Compound & Symmetry & System & Theory & Remark & Result & observed \\
\hline
fluorite-type PtAl2 & Fm-3m, no. 225 & (001)-plane biaxial strain: +1% & MACE-MPA-0 (machine-learned potential) & - & lowest ω_opt(Γ) (< 0 if imaginary) 218.1 cm^-1 & - \\
YAgZnP2 & P3m1 & - & DFT (LDA) & - & mean atomic volume 18.1 Å³ per atom & - \\
PbSn4S5 & I4/mmm, no. 139 & - & PET-OMAD-S (machine-learned potential) & without LO-TO splitting & maximum zone-center phonon frequency (no LO-TO splitting) 206 cm^-1 & - \\
Ba2TiSnO6 & P4/mmm, no. 123 & (100)-plane biaxial strain: -0.8% & DFT-PBEsol & doubtful & directional harmonic mean hole mass ⟨1/mh*⟩⁻¹ 1.077 mₑ & - \\
CsBaClI2 & P4/mmm & - & DFT-PBE & - & ΔHf -1.94 eV/atom & - \\
Ba4AlFeNb2O12 & Amm2, no. 38 & uniaxially strained by +4.5% along [010] & DFT-PBE & doubtful & maximum distance from Ba to its first-shell neighbors 3.058 Å & - \\
HfGeSiO6 & P2, no. 3 & - & HSE06@PBE & - & calculated energy band gap 6.26 eV & - \\
In2AlGaS6 & R3 & - & MACE-MPA-0 (machine-learned potential) & - & mean atomic volume 20.4 Å³ per atom & - \\
Hf2SiN4 & Imma, no. 74 & - & DFT-PBE & - & electron band mass 0.35 mₑ & - \\
RhCuAl2 & P4/mmm, no. 123 & - & DFT-PBE & without LO-TO splitting & maximum zone-center phonon frequency (no LO-TO splitting) 351 cm^-1 & - \\
Fe7Ni & C2/m, no. 12 & - & DFT-PBE & - & mean atomic volume 11.7 Å³ per atom & - \\
ordered Sn0.5Ge0.125Si0.375 & Pm, no. 6 & - & PET-OMAD-S (machine-learned potential) & - & mean atomic volume 27.1 Å³ per atom & - \\
InB2N3 & C2/m, no. 12 & - & r2SCAN+rVV10 & doubtful: the cells may differ in a second way, such as a distortion that only some of them made, so their differences needn't come from the stated change & directional harmonic mean hole mass ⟨1/mh*⟩⁻¹ 0.524 mₑ & - \\
LaIrSi3 & I4mm & - & DFT-PBE & - & a-axis length 4.299 Å; lattice parameter c 9.892 Å; mass per unit volume 7.544 g/cc; mean distance to the closest neighbouring atom 2.550 Å & a = 4.278, c = 9.831 Å (BaNiSn3 type, powder x-ray diffraction) \\
MgZnO2 & P-4m2 & -1.2% biaxial strain in the (100) plane & DFT (LDA) & doubtful & lowest ω_opt(Γ) (< 0 if imaginary) 189.7 cm^-1 & - \\
Nb6CoCu & Pm-3, no. 200 & - & DFT-PBEsol & - & mass per unit volume 8.837 g/cc; mean distance to the closest neighbouring atom 2.566 Å; a-axis length 5.037 Å; average of the 14 shortest interatomic distances from the Nb site 2.927 Å & - \\
ordered Sc0.8Al0.1Ga0.1N & R-3m, no. 166 & - & WC & - & calculated energy band gap 0.21 eV & - \\
TaW4CN4 & P-6m2, no. 187 & - & DFT-PBE & - & mass per unit volume 15.61 g/cc; mean distance to the closest neighbouring atom 2.198 Å; a-axis length 2.901 Å; lattice parameter c 14.37 Å; average of the 6 shortest interatomic distances from the W site 2.201 Å & - \\
ordered Zr0.25Ti0.75O2 & P2, no. 3 & 10 GPa & GFN1-xTB (tight binding) & doubtful: it relaxed to a cell whose proportions differ from the given one's by over 8% & calculated smallest direct gap 1.829 eV & - \\
PtNi2Al3 & Fmm2, no. 42 & uniaxially strained by +1.2% along [100] & CHGNet 0.3.0 (machine-learned potential) & - & mean atomic volume 13.7 Å³ per atom & - \\
ZnMnSeTe & R-3m & - & DFT-PBE & - & magnetic moment 1.18 μB/atom & - \\
GaBP2 & R3m, no. 160 & uniaxially strained by +1% along [0001] & DFT (LDA) & - & E_strain 1.325 meV/atom; axial stress under uniaxial loading (tensile positive) 2.729 GPa & - \\
trigonal Se & P3_221, no. 154 & uniaxially strained by +1% along [0001] & PBE+D3(BJ) & - & average transverse strain -0.552 % & - \\
CoNi6Cu & P4/mmm, no. 123 & uniaxially strained by -1.6% along [001] & DFT-PBEsol & doubtful & average transverse strain 0.601 % & - \\